{"formula": "amorphous ternary oxide containing indium and gallium in a mole ratio of 1 to 2", "case": "O atom (bonded to 2 In and 2 Ga; to 2 In and 1 Ga without the defect; 2.57 Å from the defect) at an O vacancy (charge 0; the missing O was bonded to 1 In and 3 Ga; nearest metals Ga at 1.6 Å, Ga at 1.7 Å, Ga at 2.3 Å, In at 2.7 Å and Ga at 3.2 Å)", "xc": "HSE06 on r2SCAN geometries", "remark": "such values missed their lab check; a learned potential made the glass", "¹⁷O quadrupole coupling constant (C_Q) [MHz]": -3.03}
{"formula": "amorphous In-Ga-Zn oxide (In:Ga:Zn = 2:3:1)", "case": "O atom (bonded to 1 In, 1 Ga and 1 Zn; to 1 In and 2 Ga without the defect; 3.79 Å from the defect) at an O vacancy (charge 0; the missing O was bonded to 2 Ga and 1 Zn; nearest metals Ga at 0.9 Å, Ga at 2.0 Å, Zn at 2.2 Å, Zn at 2.9 Å and Ga at 3.2 Å)", "xc": "HSE06 on r2SCAN geometries", "remark": "such values missed their lab check; a learned potential made the glass; includes a lasting rearrangement of the glass", "¹⁷O quadrupole coupling constant (C_Q) [MHz]": -4.40}
{"formula": "amorphous ternary oxide containing indium and zinc in a mole ratio of 2 to 1", "case": "O atom (bonded to 3 In at 2.05 to 2.15 Å), quenched sample no. 6, free of defects", "xc": "LAK on r2SCAN geometries", "remark": "such values missed their lab check; a learned potential made the glass", "¹⁷O quadrupole coupling constant (C_Q) [MHz]": 2.84}
{"formula": "amorphous ternary oxide containing indium and gallium in a mole ratio of 1 to 5", "case": "O atom (bonded to 1 In and 2 Ga at 1.91 to 2.16 Å), quenched sample no. 8, free of defects", "xc": "LAK on r2SCAN geometries", "remark": "such values missed their lab check; a learned potential made the glass", "¹⁷O quadrupole coupling constant (C_Q) [MHz]": 5.05}
{"formula": "amorphous In-Ga-Zn-O (In:Ga:Zn = 2:1:3)", "case": "O atom (bonded to 1 In, 1 Ga and 1 Zn; to 2 In, 1 Ga and 1 Zn without the defect; 2.51 Å from the defect) at an O vacancy (charge +2; the missing O was bonded to 1 Ga and 3 Zn; nearest metals Zn at 2.2 Å, Ga at 2.2 Å, Zn at 2.2 Å, Zn at 2.6 Å and Ga at 3.2 Å)", "xc": "LAK on r2SCAN geometries", "remark": "such values missed their lab check; a learned potential made the glass; includes a lasting rearrangement of the glass", "¹⁷O quadrupole coupling constant (C_Q) [MHz]": -2.99}
{"formula": "amorphous ternary oxide containing indium and gallium in a mole ratio of 2 to 1", "case": "O atom (bonded to 2 In and 1 Ga; 2.89 Å from the defect) at an O vacancy holding two H (charge 0; as two H on metals; the missing O was bonded to 2 In and 1 Ga; nearest metals Ga at 1.9 Å, In at 2.0 Å, In at 2.1 Å, In at 3.4 Å and In at 3.8 Å)", "xc": "DFT (r2SCAN)", "remark": "such values missed their lab check; a learned potential made the glass; the structure isn't a minimum in HSE06; includes a lasting rearrangement of the glass", "¹⁷O quadrupole coupling constant (C_Q) [MHz]": -4.71, "asymmetry parameter η of the electric field gradient tensor": 0.80}
{"formula": "amorphous In-Ga oxide (In:Ga = 1:1)", "case": "O atom (bonded to 2 In and 1 Ga at 1.91 to 2.13 Å), defect-free, quenched sample 6", "xc": "r2SCAN with semicore states", "remark": "such values missed their lab check; a learned potential made the glass", "¹⁷O quadrupole coupling constant (C_Q) [MHz]": 4.79}
{"formula": "amorphous Ga-Zn oxide (Ga:Zn = 5:1)", "case": "O atom (bonded to 3 Ga; 3.27 Å from the defect) at an O vacancy with one H 2.1 Å away (charge -1; as H on metal; the missing O was bonded to 3 Ga; the metals nearest to the vacant site are Ga at 1.5 Å, Ga at 1.6 Å, Ga at 2.1 Å, Ga at 3.2 Å and Zn at 3.3 Å)", "xc": "DFT (r2SCAN)", "remark": "such values missed their lab check; a learned potential made the glass; metals trap two of the electrons", "¹⁷O quadrupole coupling constant (C_Q) [MHz]": 4.54, "asymmetry parameter η of the electric field gradient tensor": 0.26}